When SrIn2SnO6 (R3) is calculated with PBEsol, the volume is 14 A^3/atom.
When SrS$_{2}$ (strontium disulfide) (No. 140) (under 4.5 GPa pressure) is calculated with PET-MAD-S 1.6 (machine-learned potential), the volume is 22 A^3/atom.